Calculated properties

According to r2SCAN+rVV10, the reaction O-[C3H9Si]* + Cu(dmap)2 → O-Cu(dmap)* + [C3H9Si]dmap (Cu(dmap)2 = bis(1-dimethylamino-2-propoxo)copper) at a full inhibitor layer of (dimethylamino)trimethylsilane (bound by SiMe3(NMe2) + H* → SiC3H9* + C2H7N; 0.7 per nm²) on methylated amorphous SiO2 (a model of SiOCH), with 2.8 Si-CH3 and 1.4 OH per nm² (1.45 nm² cell) (remark: one patch of a glass that a learned potential made; the slab may have a lower form) has a smaller reactive Si-O separation at the transition state of 1.72 Å, a reacting Si-O distance at the transition state (longer of two) of 2.24 Å, a smaller reactive Cu-O separation at the transition state of 1.89 Å, a reacting Cu-O distance at the transition state (longer of two) of 3.41 Å and an interatomic distance between the reacting copper and nitrogen atoms at the transition state of 2.07 Å.